| compound | system | theory | remark | isotropic hyperfine interaction with the indium-115 nucleus [MHz] | principal value of A(¹¹⁵In) with the smallest magnitude [MHz] | ¹¹⁵In HFCC (intermediate-magnitude principal component) [MHz] | largest-magnitude principal value of the ¹¹⁵In hyperfine tensor [MHz] |
|---|---|---|---|---|---|---|---|
| low-density amorphous structure of InGaZnO$_4$ at 5.53 grams per cubic centimetre | In atom (neighbours O at 2.10, 2.10, 2.19, 2.21, 2.22 and 2.35 Å; nearest metal In at 3.23 Å; 4.65 Å from the defect) at an O vacancy holding one H (charge 0; as H on metal; the missing O was bonded to 2 In and 1 Zn; nearest metals In at 1.9 Å, In at 2.3 Å, Zn at 2.4 Å, In at 3.2 Å and Zn at 3.3 Å) | HSE06 on r2SCAN geometries | not checked against measurements; a learned potential made the glass; this method's Ga and In couplings were 30 to 70% too small in two measured radicals; the isotropic part lacks core polarization; this form is never the stable one in HSE06 | 71.6 | 70.5 | 71.0 | 73.3 |